First-principles data

compound  symmetry  case  method  remark  result
conversion of surface-bound cyclo[C(CHCH₂)CHCHCHCH] to cyclo[C(CHCH)CHCHCHCH] by O adatoms, with OH* as co-product, on Co(0001)  -  -  harmonic transition-state theory on optB88-vdW//rev-vdW-DF2  the same calculation in rev-vdW-DF2 missed its lab check on barriers  log10 of the forward rate constant in site⁻¹ s⁻¹ at 200 °C and unit coverages 2.1; log10 of the forward rate constant in site⁻¹ s⁻¹ at 300 °C and unit coverages 4.0; log10 of the forward rate constant in site⁻¹ s⁻¹ at 400 °C and unit coverages 5.4; log10 of the backward rate constant in site⁻¹ s⁻¹ at 300 °C and unit coverages 6.4
Ru(dmbd)(CO)3 adsorbed on Ru(0001) precovered with 1.3 dmbd per nm²  -  1.59 nm² cell, dmbd: 2,3-dimethylbutadiene  rev-vdW-DF2  this method missed its lab check on clean surfaces; a ligand is bound by another atom than usual  Ead (negative = bound) -3.73 eV
indium phosphide  -  point defect Au_{In}, spin magnetic moments of 3 and 2 μB in charge states +1 and 0, respectively  DD-r²SCAN  the spin is unsure; such values missed their lab check  Franck–Condon energy EFC in final charge state +1, from the ground-state geometry of initial charge state 0 0.14 eV; Huang-Rhys parameter for charge state +1, from the relaxed geometry of charge state 0 11; effective phonon energy ħΩ in charge state +1, along the +1/0 configuration coordinate 10 meV; Franck–Condon energy EFC in final charge state 0, from the ground-state geometry of initial charge state +1 0.15 eV; Huang-Rhys parameter for charge state 0, from the relaxed geometry of charge state +1 12; effective phonon energy ħΩ in charge state 0, along the +1/0 configuration coordinate 11 meV
perovskite (SrTiO₃)_8 containing 4 substitutional Ba at Sr positions  -  one quasi-random cell, (001) film at +3% biaxial strain, space group Ama2, pseudocubic axes a ≤ b  PBEsol on r²SCAN+rVV10 geometries  not checked against measurements; for one orientation of the dopants  mean Born effective charge Z*aa of Ti 5.51 e; bb component of the Born effective charge tensor averaged over Ti sites 5.51 e; mean cc component of the Born effective charge tensor of Ti 6.88 e; mean Born effective charge Z*aa of O -2.74 e; bb component of the Born effective charge tensor averaged over O sites -2.74 e; mean cc component of the Born effective charge tensor of O -3.17 e
a 5-atom Al cluster on α-cristobalite SiO2(101) with 4.9 F per nm²  -  lowest form found, unreacted with the surface  r²SCAN+rVV10  this method missed its lab check; rests on an intact structure that is metastable against reacting with the surface; the flat form isn't level  binding energy per atom relative to isolated adatoms (positive = bound) 1.69 eV; energy cost of splitting off one atom as an isolated adatom 2.55 eV; excess energy per atom relative to the bulk metal 1.81 eV; cluster binding energy per atom with respect to atoms in vacuum (> 0 if bound) 1.93 eV; binding energy relative to separate adsorbed clusters of 3 and 2 atoms (positive if bound) 3.19 eV
cleavage of hydrogen from surface-bound CHOH, with COH and H both staying adsorbed, on NiSi₂(111) terminated by silicon  -  -  harmonic transition-state theory on rev-vdW-DF2  this method missed its lab check on barriers  log10 of the forward rate constant in s⁻¹ at 200 °C -0.9; log10 of the forward rate constant in s⁻¹ at 300 °C 1.5; log10 of the forward rate constant in s⁻¹ at 400 °C 3.2; log10 of the backward rate constant in site⁻¹ s⁻¹ at 300 °C and unit coverages 6.4
the reaction Co(CH3NC(CH2)NCH3)(Me-amd)* → Co(Me-amd)* + CH3NC(CH2)NCH3* on Si-terminated CoSi2(111)  -  Me-amd: N,N'-dimethylacetamidinate  rev-vdW-DF2  this method puts whole depositions too far uphill  surface reaction energy ΔE, each adsorbate in its own cell -0.54 eV
gallium nitride  -  point defect Li_{Ga}, spin magnetic moments of 3 and 2 μB in charge states +1 and 0, respectively  HISS  the same atoms are lower as another defect; the spin is unsure; from an extrapolated curve; such values missed their lab check  Franck–Condon energy EFC in final charge state +1, from the ground-state geometry of initial charge state 0 0.74 eV; Huang-Rhys parameter for charge state +1, from the relaxed geometry of charge state 0 18
Σ17 (334)/[1-10] symmetric tilt GB in B1-MgO  -  -  r2SCAN  -  d_min(Mg-Mg) 2.57 angstrom; minimum interatomic distance between Mg and O 1.96 angstrom; d_min(O-O) 2.59 angstrom
clean (110) surface of molybdenum  -  S atom (bonded to 4 Mo of the surface) of reacted COS (split into CO (on Mo) and S (on Mo)), at a coverage of 0.89/nm²  PBEsol ΔSCF on r²SCAN+rVV10 geometries  not checked against measurements; other products may be lower  S 2p3/2 core-level shift (CLS) from S bound to C in gas-phase COS after conversion to the vacuum scale by adding the adsorbate-free surface's work function -4.16 eV
partially F-substituted Si(100)-(2×1):H (one H per dimer atom, 5.1 H nm⁻² exchanged for F)  -  surface unit cell of 1.18 nm²  HSE06//r²SCAN+rVV10  r2SCAN+rVV10 missed its lab check on level shifts  vacuum level shift relative to the unmodified surface, referenced to the electrostatic potential deep in the slab 1.28 eV
Sc-doped polar orthorhombic HfO₂ (Pca2₁) with Sc on 6.25% of cation sites and charge-compensating vacancies on 1.56% of O sites  -  film orientation (001), +2% biaxial strain, Hf₃₀Sc₂O₆₃ simulation cell, one quasi-random structure  r²SCAN+rVV10  -  mean qB(Sc) 2.12 e; mean qB(Hf) 2.73 e; mean qB(O) -1.37 e
cubic nickel monoaluminide  Pm-3m  (100) biaxial tension, equal in-plane strains, zero out-of-plane normal stress  RPBE  not checked against measurements; in r2SCAN an instability sets in before the peak  ideal biaxial tensile strength σid (first peak in true stress) 25.1 GPa; biaxial ε_eng at σ_peak 24 %
clean amorphous Al₂O₃  -  reaction Hf(NEtMe)4 → Hf(NEtMe)3* + NEtMe* (Hf(NEtMe)4 = tetrakis(ethylmethylamido)hafnium), 1.11 nm² surface unit cell  ωB97M-V//r²SCAN+rVV10  r2SCAN+rVV10 missed its lab check on barriers; an unconfirmed saddle; crowded by its periodic images; includes a rearrangement of the surface; one patch of a glass that a learned potential made  activation energy from the adsorbed state 1.31 eV
AlN(0001) with three NH₂ and one NH₃ per four surface Al atoms  -  MoF6 adsorbed, cell footprint 1.00 nm², gas pressure set to 10 Pa  transition-state theory on rev-vdW-DF2//r²SCAN+rVV10  not checked against measurements; includes a surface proton's move; the polar slab has an unscreened field  log10 θeq of the intact molecule at 250 °C, neglecting reactions -5.0
SiH3Cl adsorbed on Co/Si-terminated CoSi(100)  -  -  r²SCAN+rVV10//rev-vdW-DF2  the same calculation in rev-vdW-DF2 missed its lab check; the slab's lower magnetic state isn't used  Ead (negative = bound) -1.78 eV; E_form (ref. SiH₄(g), HCl(g), H₂(g)) -2.57 eV
monoclinic IGZO  P2/m  N_{O}-N_{O}, Ga and Zn ordered in rows, charge +3, spin 1/2, on the O site with 2 Ga and 2 Zn at a mean 1.99 Å and the O site with 1 Ga and 3 In at a mean 2.15 Å, about Cs symmetry, nucleus: Ga with 3 O at 1.80 to 1.83 Å and 1 N at 1.98 Å, 2.47 Å from the atom with the most spin  PBEsol on HSE06 geometries  the isotropic part lacks core polarization  Fermi contact term for ⁶⁹Ga 312 MHz; ⁶⁹Ga anisotropic hyperfine parameter b (A∥ = a + 2b) 27.2 MHz
isolated Mg⁰–Mo⁰ atom pair  -  spin treatment: unrestricted, state: lowest found  scalar-relativistic r²SCAN  -  expectation value of the S² operator with the atoms 1.8 Å apart 6.27; expectation value of the S² operator with the atoms 2 Å apart 6.37; expectation value of the S² operator with the atoms 2.2 Å apart 12.02; expectation value of the S² operator with the atoms 2.4 Å apart 12.02; expectation value of the S² operator with the atoms 2.6 Å apart 12.03; expectation value of the S² operator with the atoms 2.8 Å apart 12.04
bare copper(111)  -  (cyclopentadienyl)tris(dimethylamido)hafnium adsorbed on a full inhibitor layer of 1,2,4-triazole (bound by triazole → C2H2N3* + ½ H2; 5.4 per nm²), cell footprint 1.48 nm², gas pressure set to 10 Pa  transition-state theory on rev-vdW-DF2//r²SCAN+rVV10  not checked against measurements; with estimated vibrations  log10 θeq of the intact molecule at 250 °C, neglecting reactions -3.4
SiF₃I adsorbed on the Si-terminated Mo₃Si(110) surface  -  -  r²SCAN+rVV10//rev-vdW-DF2  the same calculation in rev-vdW-DF2 missed its lab check on binding energies  harmonic-oscillator adsorption free energy at 10 Pa, 200 °C 0.69 eV; harmonic-oscillator adsorption free energy at 10 Pa, 300 °C 0.93 eV; harmonic-oscillator adsorption free energy at 10 Pa, 400 °C 1.17 eV
O in place of one Rh atom 3.3 Å below the Si-terminated MnP-type RhSi(011) surface  -  axes b < a < c, O relaxes off the site  BEEF-vdW on rescaled rev-vdW-DF2 geometries  the same calculation in rev-vdW-DF2 missed its lab check on pure metals  O-for-Rh substitutional energy with μ(O) = E(H₂O, gas) − E(H₂, gas) and μ(Rh) = E(solid Rh) per atom 2.65 eV
bare m-ZrO₂(-111) surface  -  Si atom (in C3H9Si; bonded to 3 C, and to O of the surface) of the adsorbed product of the step SiMe3(NMe2) → SiMe3* + NMe2*, at a coverage of 0.75/nm²  PBEsol ΔSCF on r²SCAN+rVV10 geometries  its lab check passed, but had no case like this; the product may have lower forms  Si 2p3/2 binding energy (referenced to the vacuum level of the adsorbate-free surface, calibrated to one measured line) 105.85 eV
amorphous Ga-Zn oxide (Ga:Zn = 2:1)  -  O atom (neighbours Ga at 1.86 Å (which has 4 O), Zn at 1.95 Å (5 O), Ga at 2.03 Å (4 O), Ga at 2.09 Å (5 O); 3.92 Å from the defect) at an O vacancy holding two H (charge 0; as two H on metals; the missing O was bonded to 3 Ga; nearest metals Ga at 1.9 Å, Ga at 2.0 Å, Ga at 2.4 Å, Ga at 3.3 Å and Ga at 3.4 Å)  HSE06 on r²SCAN geometries  such values missed their lab check; a learned potential made the glass; the sign means little, as η is near 1  ¹⁷O quadrupole coupling C_Q (eQV_zz/h) -2.30 MHz; EFG asymmetry parameter η 0.92
reaction of HF₂⁻(aq) with the low-k SiOCH model cluster Si(OSiH₃)(OH)₂-CH₃ that cleaves the Si–C bond  -  3 additional explicit H₂O, etchant at 1 mol L⁻¹, associative reaction path  B3LYP-D4/C-PCM  this method missed its lab check  free-energy increase ΔG at 25 °C between the two states identified by ωB97M-V as setting the barrier 180.4 kJ mol⁻¹